Simulation summary

compound & symmetry & case & theory & incompressibility [GPa] \\
\hline
In2GaAs3 & P3m1 & on the lattice of In2GaP3 & DFT-r2SCAN & 96 \\
Ta2NbP3 & Pmc21 & - & MACE-MPA-0 (machine-learned potential) & 146 \\